{"compound": "Pt2TiO6", "space_group": "Pnn2", "method": "r2SCAN", "average volume per atom [A^3/atom]": 10.7}
{"compound": "CdMg2O3", "space_group": "#164", "method": "r2SCAN", "average volume per atom [A^3/atom]": 10.5}
{"compound": "LaSiO", "space_group": "R-3m", "method": "LDA", "average volume per atom [A^3/atom]": 18.6}
{"compound": "WAs2", "space_group": "#12", "method": "r²SCAN+rVV10", "average volume per atom [A^3/atom]": 16.9}